ωB97X-D3(BJ) run on insertion RhH(CO)4(g) + GeH2(g) → Rh(GeH3)(CO)4(g) finished: ΔS‡(298 K, 1 bar) relative to separated reactants on the singlet surface = -150.5 J/(mol K), zero-point energy correction to the activation enthalpy from separated reactants (singlet pathway) = 6.2 kJ mol⁻¹
ωB97X-D3(BJ) run on the gas-phase protolysis VCl4 + CH3CH(CH3)OH → V(CH3CH(CH3)O)Cl3 + HCl finished: activation entropy at 298 K and 1 bar relative to the separated reactants on the doublet surface = -169.4 J/(mol K), zero-point energy correction to the activation enthalpy from separated reactants (doublet pathway) = -10.1 kJ mol⁻¹
ωB97X-D3(BJ) run on Rh(hfac)(CO) + H2O → RhH(hfac)(OH)(CO) (gas phase, oxidative addition), hfac: hexafluoroacetylacetonate finished: ΔS‡(298 K, 1 bar) relative to separated reactants on the singlet surface = -154.1 J/(mol K), zero-point energy correction to the activation enthalpy from separated reactants (singlet pathway) = 0.3 kJ mol⁻¹
ωB97X-D3(BJ) run on the gas-phase oxidative addition NbCp(CO)3 + CH3OH → NbH(CH3O)Cp(CO)3 finished: ΔS‡(298 K, 1 bar) relative to separated reactants on the singlet surface = -169.8 J/(mol K), zero-point energy correction to the activation enthalpy from separated reactants (singlet pathway) = -9.0 kJ mol⁻¹
ωB97X-D3(BJ) run on the gas-phase protolysis AlH(CH3)2 + H2O2 → AlH(CH3)(OOH) + CH4 finished: ΔS‡(298 K, 1 bar) relative to separated reactants on the singlet surface = -165.7 J/(mol K), zero-point energy correction to the activation enthalpy from separated reactants (singlet pathway) = -1.5 kJ mol⁻¹
ωB97X-D3(BJ) run on protonolysis reaction Sn(CH3)F3(g) + HF(g) → SnF4(g) + CH4(g) finished: ΔS‡(298 K, 1 bar) relative to separated reactants on the singlet surface = -147.9 J/(mol K), zero-point energy correction to the activation enthalpy from separated reactants (singlet pathway) = -2.1 kJ mol⁻¹
ωB97X-D3(BJ) run on the gas-phase protolysis HfH(CH3O)3 + H2 → HfH2(CH3O)2 + CH3OH finished: ΔS‡(298 K, 1 bar) relative to separated reactants on the singlet surface = -113.2 J/(mol K), zero-point energy correction to the activation enthalpy from separated reactants (singlet pathway) = 10.8 kJ mol⁻¹
ωB97X-D3(BJ) run on gas-phase protolysis Cu(P(CH3)3)Cp + HI → Cu(P(CH3)3)I + CpH finished: ΔS‡(298 K, 1 bar) relative to separated reactants on the singlet surface = -154.5 J/(mol K), zero-point energy correction to the activation enthalpy from separated reactants (singlet pathway) = 1.5 kJ mol⁻¹
ωB97X-D3(BJ) run on the gas-phase reaction Mo(MeCp)(CO)(NO) + Si(NH2)(OSiH3)3 → MoH(NHSi(OSiH3)3)(MeCp)(CO)(NO), second reactant: a molecular model of an amino group on oxide; surface modeled: silicon oxynitride finished: ΔS‡(298 K, 1 bar) relative to separated reactants on the singlet surface = -228.9 J/(mol K), zero-point energy correction to the activation enthalpy from separated reactants (singlet pathway) = -5.2 kJ mol⁻¹
ωB97X-D3(BJ) run on oxidative addition CuCl(g) + GeH4(g) → CuH(GeH3)Cl(g) finished: entropy change from separated reactants to the triplet-path TS at 298 K and 1 bar = -87.8 J/(mol K), ΔE_ZPE (triplet TS minus separated reactants) = -8.5 kJ mol⁻¹
ωB97X-D3(BJ) run on protonolysis reaction Al(CH3)(OH)2(g) + H2O(g) → Al(OH)3(g) + CH4(g) finished: ΔS‡(298 K, 1 bar) relative to separated reactants on the singlet surface = -150.9 J/(mol K), zero-point energy correction to the activation enthalpy from separated reactants (singlet pathway) = -1.0 kJ mol⁻¹
ωB97X-D3(BJ) run on the gas-phase addition WO2Cl2 + H2S → WO(OH)(SH)Cl2 finished: ΔS‡(298 K, 1 bar) relative to separated reactants on the singlet surface = -152.6 J/(mol K), zero-point energy correction to the activation enthalpy from separated reactants (singlet pathway) = -0.2 kJ mol⁻¹